crystal & space group & case & functional & remark & result \\
\hline
hydroxylated w-ZnO(0001) with a bridging OH coverage of 5.6 nm⁻² & - & surface Zn atom (bonded to 3 O, and to N of the adsorbate; 1.0 Å below the adsorbate-free surface's top heavy atom) beside the adsorbed product of the step O-H* + Ta(NMe2)5 → O-Ta(NMe2)4* + HNMe2, surface coverage 0.92 nm⁻² & HSE06 ΔSCF on r²SCAN+rVV10 geometries & its lab check passed, but had no case like this; the slab has an unscreened polarization field; the slab's own field lowers the top's lines by roughly 0.2 eV against the substrate's; its calibration, in a metal, may not carry over; the product may have lower forms & Zn 2p3/2 core-level binding energy (CLBE, from the surface's pre-adsorption vacuum level, aligned to one measured peak) 1024.10 eV \\
4H-SiC & P63mc & Be on Si's site next to O on C's site, 4H polytype, charge 0, on the C site with 4 Si at 1.88 to 1.90 Å and the Si site with 4 C at 1.88 to 1.89 Å, atom: Si with 3 C at 1.85 to 1.86 Å and 1 O at 1.86 Å, 1.9 Å from the defect & r²SCAN ΔSCF & such values missed their lab check; the frozen core may make Si's shifts 10 to 20% too large & Si 2p XPS chemical shift vs. the equivalent site in the defect-free crystal 1.13 eV; Si 2p XPS chemical shift vs. the mean of all silicon sites in the defect-free crystal 1.12 eV; initial-state contribution to the Si 2p core-level shift relative to the same site in the perfect crystal 1.03 eV; ΔE_B(Si 2p) due to final-state effects (vs. the same site in the pristine host) 0.10 eV \\
aqueous-phase scission of the Si-O linkage by HF2⁻ in the Si(CH3)(OH)2-OSiH3 cluster representing an organosilicate low-κ dielectric & - & 1 explicit waters beyond the reactants, c(etchant) = 1 mol/L, associative & PBE0-D3(BJ)/SMD//B3LYP-D4 & this method missed its lab check; the change with temperature is unreliable; with so few waters the barrier may be far off & lg(k/s⁻¹) per bond from Eyring theory at 80 °C and c(etchant) = 1 mol/L 2.6 \\
dissociation of adsorbed Si2H6 into 2 SiH3* on Si-terminated tetragonal MoSi2(112) precovered with 6.5 Br atoms nm⁻² & - & surface cell area 1.24 nm² & harmonic transition-state theory on rev-vdW-DF2 & this method missed its lab check on clean surfaces' barriers; the layer has a lower arrangement that the search missed; the surface itself rearranges; DFT didn't follow the whole path & common logarithm of the reaction probability per surface collision from the gas phase at 300 °C, layer blocking not included -17.2 \\